DFT results

| formula | space group | experimental value | method | calculated band gap [eV] |
|---|---|---|---|---|
| Na₃In₃RuO₈ | R3̄m, no. 166 | - | HSE06 | 2.1 |
| Sr2CrN3 | Cmcm | - | HSE06 | 0.0 |
| K₃Ni₂F₇ | I4/mmm, no. 139 | - | HSE06 | 6.3 |
| Ac₂GeMoO₈ | I4̄, no. 82 | - | HSE06 | 3.9 |
| Tl2Cu2PuTe4 | C2/m | - | HSE06 | 0.0 |
| CdIn₂Se₄ | I4̄2m, no. 121 | CdIn2Se4 (α, P-42m): band gap 1.55 eV (indirect, photoconductivity) | HSE06 | 1.7 |
| LiGa₄VO₈ | C2/m, no. 12 | - | HSE06 | 2.9 |
| Ca2Pt4Ge3Bi | P-4m2 | - | r2SCAN | 0.0 |
| Pd7SnBi2P2 | I4/mmm | - | HSE06 | 0.0 |
| LiSnS₂ | R3̄m, no. 166 | - | r2SCAN | 0.0 |
| K₂Pt(NO₂)₃Cl₃ | P2₁/m, no. 11 | - | HSE06 | 4.1 |
| Ca₂RhF₈ | C2/m, no. 12 | - | HSE06 | 2.2 |
| MgNb2Co3Sb3 | Cc | - | HSE06 | 1.5 |
| NiAl₂O₄ | Cm, no. 8 | NiAl2O4 (spinel, Fd-3m): optical gap 3.34 eV (ceramic, 298 K, direct-transition plot, UV-Vis absorption) | HSE06 | 4.0 |
| Ba₄U₃O₁₀ | C2, no. 5 | - | HSE06 | 1.7 |
| Ca₄FeGa₃O₁₀ | P2₁/c, no. 14 | - | HSE06 | 3.7 |